Simulation summary

| Formula | Symmetry | Method | Result |
|---|---|---|---|
| K2SbB3O8 | No. 14 | r²SCAN | average net Bader charge per K atom 0.88 e; average net Bader charge per Sb atom 3.15 e; average net Bader charge per B atom 2.43 e; average net Bader charge per O atom -1.52 e |
| ScCuZn2 | No. 225 | r²SCAN | average net Bader charge per Sc atom 1.45 e; average net Bader charge per Cu atom -0.51 e; average net Bader charge per Zn atom -0.47 e |
| Fr2ZrI6 | No. 225 | r²SCAN+rVV10 | average net Bader charge per Fr atom 0.84 e; average net Bader charge per Zr atom 2.05 e; average net Bader charge per I atom -0.62 e |
| tin(II) carbonate | No. 62 | r²SCAN | average net Bader charge per Sn atom 1.51 e; average net Bader charge per C atom 2.34 e; average net Bader charge per O atom -1.28 e |
| Y3Al | No. 194 | r²SCAN | average net Bader charge per Y atom 0.86 e; average net Bader charge per Al atom -2.32 e |
| D023 Pd3In | - | r²SCAN | average net Bader charge per Pd atom -0.28 e; average net Bader charge per In atom 0.84 e |
| La3Ni2Cu4 | No. 12 | r²SCAN | average net Bader charge per La atom 1.42 e; average net Bader charge per Ni atom -0.82 e; average net Bader charge per Cu atom -0.66 e |
| BaAgInGe2 | I-4m2 | r²SCAN | average net Bader charge per Ba atom 1.26 e; average net Bader charge per Ag atom -0.26 e; average net Bader charge per In atom 0.23 e; average net Bader charge per Ge atom -0.62 e |
| Hg2SeAt | C2 | r²SCAN+rVV10 | average net Bader charge per Hg atom 0.32 e; average net Bader charge per Se atom -0.36 e; average net Bader charge per At atom -0.28 e |
| Mo2Ir3Zn | No. 123 | r²SCAN | average net Bader charge per Mo atom 0.94 e; average net Bader charge per Ir atom -0.80 e; average net Bader charge per Zn atom 0.50 e |
| Li2PaPt2 | No. 166 | r²SCAN | average net Bader charge per Li atom 0.84 e; average net Bader charge per Pa atom 1.79 e; average net Bader charge per Pt atom -1.74 e |
| Hg3SiTe2F6 | No. 12 | r²SCAN+rVV10 | average net Bader charge per Hg atom 0.45 e; average net Bader charge per Si atom 3.41 e; average net Bader charge per Te atom 0.22 e; average net Bader charge per F atom -0.87 e |
| KLu5S8 | No. 12 | r²SCAN+rVV10 | average net Bader charge per K atom 0.88 e; average net Bader charge per Lu atom 1.97 e; average net Bader charge per S atom -1.34 e |
| CePtH5 | No. 44 | r²SCAN | average net Bader charge per Ce atom 1.89 e; average net Bader charge per Pt atom -0.35 e; average net Bader charge per H atom -0.31 e |
| Ni5RuGa6 | Cmmm | r²SCAN | average net Bader charge per Ni atom -0.32 e; average net Bader charge per Ru atom -0.72 e; average net Bader charge per Ga atom 0.39 e |
| NbW3Mo2 | Imma | r²SCAN | average net Bader charge per Nb atom 0.74 e; average net Bader charge per W atom -0.17 e; average net Bader charge per Mo atom -0.11 e |
| DyCdGa | No. 189 | r²SCAN | average net Bader charge per Dy atom 1.46 e; average net Bader charge per Cd atom -0.38 e; average net Bader charge per Ga atom -1.08 e |
| TiMo7 | No. 166 | r²SCAN | average net Bader charge per Ti atom 1.16 e; average net Bader charge per Mo atom -0.17 e |
| Ru3Ir5 | No. 119 | r²SCAN | average net Bader charge per Ru atom 0.29 e; average net Bader charge per Ir atom -0.18 e |
| antifluorite rubidium monoxide | - | r²SCAN+rVV10 | average net Bader charge per Rb atom 0.75 e; average net Bader charge per O atom -1.51 e |
| LaPt3Zn2 | P6/mmm | r²SCAN | average net Bader charge per La atom 1.71 e; average net Bader charge per Pt atom -0.85 e; average net Bader charge per Zn atom 0.41 e |
| monazite lanthanum chromate(V) | - | r²SCAN+U | average net Bader charge per La atom 2.27 e; average net Bader charge per Cr atom 2.09 e; average net Bader charge per O atom -1.09 e |
| TlCdCo2Cl8 | No. 2 | r²SCAN+U+rVV10 | average net Bader charge per Tl atom 0.82 e; average net Bader charge per Cd atom 1.24 e; average net Bader charge per Co atom 1.29 e; average net Bader charge per Cl atom -0.58 e |
| CsPuIrO6 | No. 12 | r²SCAN+U | average net Bader charge per Cs atom 0.92 e; average net Bader charge per Pu atom 2.63 e; average net Bader charge per Ir atom 2.28 e; average net Bader charge per O atom -0.97 e |
| BiInGeO5 | No. 15 | r²SCAN | average net Bader charge per Bi atom 2.02 e; average net Bader charge per In atom 2.02 e; average net Bader charge per Ge atom 2.43 e; average net Bader charge per O atom -1.29 e |
| V6MoCr3 | No. 11 | r²SCAN | average net Bader charge per V atom 0.38 e; average net Bader charge per Mo atom -0.93 e; average net Bader charge per Cr atom -0.45 e |
| SrY2PdO5 | No. 127 | r²SCAN | average net Bader charge per Sr atom 1.62 e; average net Bader charge per Y atom 2.19 e; average net Bader charge per Pd atom 0.73 e; average net Bader charge per O atom -1.34 e |
| SrAu2Zn3 | No. 12 | r²SCAN | average net Bader charge per Sr atom 1.45 e; average net Bader charge per Au atom -1.12 e; average net Bader charge per Zn atom 0.26 e |
| Ca3Au3Zn | No. 12 | r²SCAN | average net Bader charge per Ca atom 1.41 e; average net Bader charge per Au atom -1.40 e; average net Bader charge per Zn atom 0.00 e |
| YNi2Tl | No. 51 | r²SCAN | average net Bader charge per Y atom 1.62 e; average net Bader charge per Ni atom -0.47 e; average net Bader charge per Tl atom -0.69 e |
| Ca3Mo2Si4O14 | No. 15 | r²SCAN+U | average net Bader charge per Ca atom 1.65 e; average net Bader charge per Mo atom 1.95 e; average net Bader charge per Si atom 3.31 e; average net Bader charge per O atom -1.58 e |
| tetragonal spinel Cu2GeO4 | - | r²SCAN | average net Bader charge per Cu atom 1.22 e; average net Bader charge per Ge atom 2.45 e; average net Bader charge per O atom -1.22 e |